Simulation summary

* halfway point of the 1/2[11̄1](110) slip path in a random bcc Mo₀.₉₁₇Ti₀.₀₈₃ alloy, no segregation: PBEsol on r2SCAN geometries (remark: not checked against measurements) generalized stacking fault energy 1571 mJ/m²
* fault with slip vector ½ × 1/6[112̄] on (111) in a random fcc Au₀.₉₁₇In₀.₀₈₃ alloy, no segregation: r2SCAN (remark: not checked against measurements) generalized stacking fault energy 51.3 mJ/m²
* fault with slip vector ½ × 1/6[112̄] on (111) in a random fcc Au₀.₇₅Pd₀.₂₅ alloy, no segregation: PBEsol on r2SCAN geometries (remark: not checked against measurements) generalized stacking fault energy 150 mJ/m²
* halfway point of the 1/2[11̄1](110) slip path in a random bcc W₀.₈₃₃Re₀.₁₆₇ alloy, no segregation: PBEsol on r2SCAN geometries (remark: not checked against measurements) generalized stacking fault energy 1507 mJ/m²
* the midpoint of the slip by 1/6[11-2] on (111) in a random fcc Au0.917Sn0.083 alloy, without segregation: r2SCAN (remark: not checked against measurements) generalized stacking fault energy 43.8 mJ/m²
* fault with slip vector ½ × 1/6[112̄] on (111) in a random fcc Ag₀.₅Pd₀.₅ alloy, no segregation: PBEsol on r2SCAN geometries (remark: not checked against measurements) generalized stacking fault energy 180 mJ/m²
* the midpoint of the slip by 1/6[11-2] on (111) in a random fcc Cu0.833Zn0.167 alloy, without segregation: r2SCAN (remark: not checked against measurements) generalized stacking fault energy 154 mJ/m²
* GSF structure at u = ½ of 1/3[11̄00] on the (0001) plane of hcp Ru₀.₆₆₇Mo₀.₃₃₃ (random alloy), no segregation: PBEsol on r2SCAN geometries (remark: not checked against measurements) generalized stacking fault energy 635 mJ/m²
* fault with slip vector ½ × 1/6[112̄] on (111) in a random fcc Cu₀.₉₁₇Ge₀.₀₈₃ alloy, no segregation: PBEsol on r2SCAN geometries (remark: not checked against measurements) generalized stacking fault energy 144 mJ/m²
* cubic aluminium (Al) in Fm3̄m, midpoint of the slip by 1/6[11-2] on (111), in a short simulation cell: r2SCAN (remark: not checked against measurements) generalized stacking fault energy 209 mJ/m²
* the midpoint of the slip by 1/3[1-100] on (0001) in a random hcp Ru0.667Ir0.333 alloy, without segregation: PBEsol on r2SCAN geometries (remark: not checked against measurements) generalized stacking fault energy 922 mJ/m²
* fault with slip vector ½ × 1/6[112̄] on (111) in a random fcc Al₀.₉₁₇Ge₀.₀₈₃ alloy, no segregation: PBEsol on r2SCAN geometries (remark: not checked against measurements) generalized stacking fault energy 128 mJ/m²